DFT results

YTaB$_4$ in P6/mmm, #191 was studied in SCAN, where its V/N equals 10.3 Å3/atom.

Within HSE, NiPdZn2As2 in P-4m2 is found to have a V/N of 16.1 Å3/atom.

ScNbW$_4$ in F$\bar{4}$3m, #216 (lattice parameters set to ScZrW$_4$ values) was studied in SCAN, where its DOS within ~0.2 eV of E$_F$ equals 0.382 states/eV per atom.

Na2CdSiS3Te in Cm was studied in r²SCAN, where its V/N equals 25.3 Å3/atom.

Pd2In in Fd-3m was studied in GGA-PBEsol (remark: without LO-TO splitting), where its highest phonon wavenumber at q = 0 (without LO–TO splitting) equals 301 cm-1.

LiY$_2$AuO$_2$Te$_2$ in P$\bar{4}$m2, #115 was studied in GGA-PBEsol (remark: without LO-TO splitting), where its highest phonon wavenumber at q = 0 (without LO–TO splitting) equals 469 cm-1.

TaRu$_3$B in Pm$\bar{3}$m, #221 was studied in r²SCAN, where its calculated band gap equals 0.00 eV.

Within HSE, PbAg$_2$Se$_2$ in P$\bar{3}$m1, #164 is found to have a V/N of 24.8 Å3/atom.

Within LDA, Zr$_2$CrN in R$\bar{3}$m, #166 (remark: doubtful: it relaxed to a cell whose proportions differ from the given one's by over 8%) is found to have a DOS within ~0.2 eV of E$_F$ of 1.009 states/eV per atom, a mean Fermi velocity ⟨v$_F$⟩ of 2.533 10⁵ m/s, a spin polarization around the Fermi energy of -23.48 % and a max. atomic spin moment m$_s$ of 0.631 μB.

ordered Sn$_{0.1}$Ge$_{0.3}$Si$_{0.6}$ in I$\bar{4}$m2, #119 was studied in PET-MAD-S 1.6 (machine-learned potential) (remark: without LO-TO splitting), where its highest phonon wavenumber at q = 0 (without LO–TO splitting) equals 473 cm-1.

Within HSE, CsMg$_4$PAs$_2$ in P4/mmm, #123 (external pressure of 3 GPa) is found to have a calculated minimum vertical band gap of 1.706 eV.

Within r2SCAN+SOC, NbVC in I-42d is found to have a V/N of 12.7 Å3/atom.